First-principles data

At the DFT-PBE level, W5Mo2 (space group Fmmm) shows a cell parameter a of 3.177 Å, a cell length b of 4.491 Å, a lattice parameter c of 31.49 Å, a crystallographic density Dx of 16.43 g/cm³, an average nearest-neighbor distance of 2.747 Å and a shortest center-to-vertex distance in the W coordination polyhedron of 2.748 Å.